Calculated properties

When beta-Ga$_{2}$Se$_{3}$ (-0.5% [010] uniaxial strain) is calculated with SevenNet-0 (machine-learned potential), the strain-induced change in total energy is 0.070 meV atom⁻¹ and the σ$_{uniaxial}$ (tensile > 0) is -0.174 GPa.